First-principles data

| crystal | symmetry | system | theory | remark | result |
|---|---|---|---|---|---|
| Au4Ag | I4/mmm | neutral Ag-on-Au antisite (next to 4 Ag and 8 Au), 25-atom cell, Ag-rich | OFR2 | doubtful: it includes the strain energy of another functional's geometry | E_f -0.09 eV |
| W7Nb | R-3m | V(Nb)[0], 32 atoms/cell | HISS | - | N(E) within ~0.4 eV of EF 0.344 states/eV per atom |
| TiTa2Mo5 | I4/mmm | neutral Ti-on-Ta antisite, 32-atom cell | HISS | - | N(E) within ~0.4 eV of EF 0.783 states/eV per atom |
| IrNb8 | I4/mmm | (110) face, 13.7 Å thick | HSE12s | doubtful: it includes the strain energy of another functional's geometry | E_surf 2.67 J/m2 |
| Mn2NiAl3 | P4/mmm | (110) surface, 5.9 Å film | DFT-HSE06 | - | electron work function 4.55 eV |
| ordered Hf0.25Zr0.75 | Pmm2 | C(i)[0], 32 atoms/cell | DFT-HSE06 | - | N(E) within ~0.4 eV of EF 0.599 states/eV per atom |
| CaCs2I4 | I4/mmm | - | DD-r2SCANH | - | calculated largest energy gap near the Fermi level 6.297 eV; calculated highest occupied to lowest unoccupied eigenvalue gap 6.297 eV |
| Cu3CdMgSi | P63mc | - | DFT-HSE06 | - | calculated band gap Eg 0.00 eV |